First-principles data

In3Ga2AlN6 in R3 was studied in DFT-PBEsol, where its VRH shear modulus G equals 72.46 GPa, its E_VRH equals 188.4 GPa, its C11 equals 253.2 GPa and its C12 equals 107.7 GPa.
the (010) Ba3NF3 surface in P21/m (d_slab = 4.0 Å) was studied in PET-MAD-S 1.6 (machine-learned potential), where its γ_surf equals 0.43 J/m².
Within MS1, a (010) slab of Sc2Te3 (scandium(III) telluride) in P21/m (d_slab = 10.1 Å) (remark: doubtful: it includes the strain energy of another functional's geometry) is found to have a γ_surf of 0.57 J/m².
Mg3Cd3SeSTe4 in Cm was studied in DFT-r2SCAN, where its CBM effective mass equals 0.16 m_e.
Within SG4, Ni2GaGe2 in Pmmn is found to have a density of electronic states g(E) within roughly 0.2 eV on either side of the Fermi level of 0.357 states/eV per atom.
the (100) CaMg2Zn9 surface in C2/m (d_slab = 4.2 Å) was studied in DFT-r2SCAN, where its work function φ equals 4.04 eV.
Within DFT-PBEsol, NpAl2 in Fd-3m is found to have a unit-cell edge length a of 7.644 Å. When it is measured, a = 7.785 Å (cubic Laves phase).
Within revTPSS, K2Au2ZrTe4 in C222 is found to have an enthalpy of formation of -0.72 eV per atom.